DFT results

the gas-phase dissociative ionization e⁻ + SbH2(iPr) → SbH(iPr) + H⁺ + 2 e⁻ by B2GP-PLYP-D3(BJ)//ωB97X-D3(BJ) (remark: not checked against measurements) -> thermochemical threshold energy at 0 K 16.28 eV
gas-phase dissociative ionization e⁻ + HtBu-amd → CH3C(NH)NC(CH3)3⁺ (rearranged) + tBu + 2 e⁻, parent molecule: N,N'-di-tert-butylacetamidine by PBE0-D3(BJ)//ωB97X-D3(BJ) -> thermochemical threshold energy at 0 K 8.39 eV
reaction MoCl4(NH2)(g) + e⁻ → MoCl4⁺(g) + NH2(g) + 2e⁻ by PBE0-D3(BJ)//ωB97X-D3(BJ) (remark: not checked against measurements) -> thermochemical threshold energy at 0 K 10.91 eV
the gas-phase dissociative electron attachment e⁻ + Si(iPr)F2 → SiF2 + iPr⁻ by CCSD(T)//ωB97X-D3(BJ) (remark: not checked against measurements) -> thermochemical threshold energy at 0 K 1.70 eV
gas-phase ion-pair formation e⁻ + phenol → C6H5O⁺ (SMILES Oc1[c]cccc1) + H⁻ + e⁻ by PBE0-D3(BJ)//ωB97X-D3(BJ) (remark: not checked against measurements) -> thermochemical threshold energy at 0 K 12.46 eV
gas-phase dissociative electron attachment e⁻ + ZnMe(NMe2) → ZnMe⁻ + NMe2 by B2GP-PLYP-D3(BJ)//ωB97X-D3(BJ) (remark: not checked against measurements) -> thermochemical threshold energy at 0 K 2.21 eV
gas-phase dissociative ionization e⁻ + SnCl2(OiPr) → SnCl(OiPr)⁺ + Cl + 2 e⁻ by ωB97M-V//ωB97X-D3(BJ) (remark: not checked against measurements) -> thermochemical threshold energy at 0 K 10.88 eV
gas-phase dissociative electron attachment e⁻ + GaMe(OH) → GaMe + OH⁻ by CCSD(T)//ωB97X-D3(BJ) (remark: not checked against measurements) -> thermochemical threshold energy at 0 K 1.12 eV
gas-phase ion-pair formation e⁻ + MoCl4(PMe3) → MoCl4⁻ + PMe3⁺ + e⁻ by B2GP-PLYP-D3(BJ)//ωB97X-D3(BJ) (remark: not checked against measurements) -> thermochemical threshold energy at 0 K 6.62 eV
gas-phase dissociative electron attachment e⁻ + Ti(NEt2)2 → Ti(NEt2) + NEt2⁻ by r2SCAN-D4//ωB97X-D3(BJ) (remark: not checked against measurements; a ground state's spin is unsure) -> thermochemical threshold energy at 0 K 2.82 eV
ionizing electron–GaCl3(AsH3) collision producing GaCl3 + AsH3⁺ + 2e in the gas phase by B2GP-PLYP-D3(BJ)//ωB97X-D3(BJ) (remark: not checked against measurements) -> thermochemical threshold energy at 0 K 10.29 eV
gas-phase dissociative electron attachment e⁻ + Sc(SiMe3)Cl2 → Sc(SiMe3)Cl + Cl⁻ by ωB97M-V//ωB97X-D3(BJ) (remark: not checked against measurements) -> thermochemical threshold energy at 0 K 1.59 eV
gas-phase dissociative ionization e⁻ + ReO3(OMe) → ReO3 + OCH3⁺ (rearranged) + 2 e⁻ by PBE0-D3(BJ)//ωB97X-D3(BJ) (remark: not checked against measurements) -> thermochemical threshold energy at 0 K 11.47 eV
the gas-phase dissociative ionization e⁻ + Rh(CO)4 → Rh(CO)3⁺ + CO + 2 e⁻ by B2GP-PLYP-D3(BJ)//ωB97X-D3(BJ) (remark: not checked against measurements) -> thermochemical threshold energy at 0 K 8.67 eV
gas-phase dissociative ionization e⁻ + Ga(hfac) → Ga + hfac⁺ (rearranged) + 2 e⁻, hfac: hexafluoroacetylacetonato by r2SCAN-D4//ωB97X-D3(BJ) (remark: not checked against measurements) -> thermochemical threshold energy at 0 K 14.68 eV
gas-phase dissociative electron attachment e⁻ + Sb(vinyl)Cl2 → Sb(vinyl)Cl⁻ + Cl by CCSD(T)//ωB97X-D3(BJ) (remark: not checked against measurements) -> thermochemical threshold energy at 0 K 1.71 eV